DFT results

Formula & Symmetry & Method & Atomic volume [A^3/atom] \\
\hline
AlInB$_2$PAs$_3$ & Cm & DFT-PBEsol & 18.3 \\
KTlTe$_2$ & I4/mcm & BEEF-vdW & 37.7 \\